Simulation summary

Q: What does r2SCAN meta-GGA give for Ti4CoGe [P4/mcc]?
A: The net magnetic moment μ is 0.00 μB per atom.

Q: What does r²SCAN+rVV10 give for Y8Ge3AsTe3 [R-3m, no. 166]?
A: The L* value is 66, the a* (CIELAB colour) is 5, the CIELAB b* is 2 and the C*ab is 6.